Simulation summary

Crystal & System & Method & Remark & Result \\
\hline
the reaction HCN* → CN* + H* on Ru(0001) & - & harmonic transition-state theory on optB88-vdW//rev-vdW-DF2 & the same calculation in rev-vdW-DF2 missed its lab check on barriers & log10(k1/s⁻¹), forward step, T = 200 °C 6.8; log10(k1/s⁻¹), forward step, T = 300 °C 8.1; log10(k1/s⁻¹), forward step, T = 400 °C 8.9; 300 °C reverse rate constant per site at unit coverages, log10(k/s⁻¹) 5.8; reactive sticking coefficient at 300 °C (log10) 0.0 \\
the reaction Mo((CH3)3CN)* → Mo(CH3C(CH2)(CH3)N)* + H* on Mo(110) & - & harmonic transition-state theory on optB88-vdW//rev-vdW-DF2 & the same calculation in rev-vdW-DF2 missed its lab check on barriers; a bond is so stretched that an adsorbate may be little more than its pieces; a ligand is bound by another atom than usual; the barrier may be too low, as DFT didn't follow the whole path & log10(k1/s⁻¹), forward step, T = 200 °C 5.0; log10(k1/s⁻¹), forward step, T = 300 °C 6.3; log10(k1/s⁻¹), forward step, T = 400 °C 7.3 \\
the reaction O2* → 2 O* on Ir(111) precovered with 1.9 (EtCp) per nm² & 1.61 nm² cell & harmonic transition-state theory on rev-vdW-DF2 & this method missed its lab check on clean surfaces' barriers & log10(k1/s⁻¹), forward step, T = 200 °C 12.1; log10(k1/s⁻¹), forward step, T = 300 °C 12.2; log10(k1/s⁻¹), forward step, T = 400 °C 12.4; 300 °C reverse rate constant per site at unit coverages, log10(k/s⁻¹) -7.8 \\
reaction W(C6H6)2* → W(cyclo[CCHCHCHCHCH])(C6H6)* + H* on Si-terminated tetragonal WSi2(112) & - & harmonic transition-state theory on RPBE//rev-vdW-DF2 & the barrier may be too low, as DFT didn't follow the whole path; the barrier may be far too high, as the path may not begin at the reactant's lowest pose; no saddle, as the path falls straight to the products & log10(k1/s⁻¹), forward step, T = 200 °C 11.0; log10(k1/s⁻¹), forward step, T = 300 °C 11.3; log10(k1/s⁻¹), forward step, T = 400 °C 11.6; 300 °C reverse rate constant per site at unit coverages, log10(k/s⁻¹) -7.9; reactive sticking coefficient at 300 °C (log10) -7.4 \\
surface decomposition of Ti(CH3)* to Ti(CH2)* + H* on the Al termination of Al3Ti(110) & - & harmonic transition-state theory on RPBE//rev-vdW-DF2 & the barrier may be too low, as DFT didn't follow the whole path & log10(k1/s⁻¹), forward step, T = 200 °C 4.8; log10(k1/s⁻¹), forward step, T = 300 °C 6.1; log10(k1/s⁻¹), forward step, T = 400 °C 7.1 \\
surface decomposition of RuCl3* to RuCl2* + Cl* on the Al termination of RuAl(100) & - & harmonic transition-state theory on rev-vdW-DF2 & this method missed its lab check on barriers; a bond is so stretched that an adsorbate may be little more than its pieces & log10(k1/s⁻¹), forward step, T = 200 °C 12.2; log10(k1/s⁻¹), forward step, T = 300 °C 12.3; log10(k1/s⁻¹), forward step, T = 400 °C 12.3 \\
the reaction SiH3Cl* → SiH3* + Cl* on Si-terminated TiSi(210) (axes b < c < a) & - & harmonic transition-state theory on r2SCAN+rVV10//rev-vdW-DF2 & the same calculation in rev-vdW-DF2 missed its lab check on barriers & log10(k1/s⁻¹), forward step, T = 200 °C 12.2; log10(k1/s⁻¹), forward step, T = 300 °C 12.3; log10(k1/s⁻¹), forward step, T = 400 °C 12.4; 300 °C reverse rate constant per site at unit coverages, log10(k/s⁻¹) 9.6; reactive sticking coefficient at 300 °C (log10) 0.0 \\
surface decomposition of SiH2Cl2* to SiH2Cl* + Cl* on the Si termination of Mo5Si3(110) & - & harmonic transition-state theory on rev-vdW-DF2 & this method missed its lab check on barriers; it probably has a faster way to split & log10(k1/s⁻¹), forward step, T = 200 °C 1.5; log10(k1/s⁻¹), forward step, T = 300 °C 3.4; log10(k1/s⁻¹), forward step, T = 400 °C 4.8; 300 °C reverse rate constant per site at unit coverages, log10(k/s⁻¹) -4.1; reactive sticking coefficient at 300 °C (log10) -1.4 \\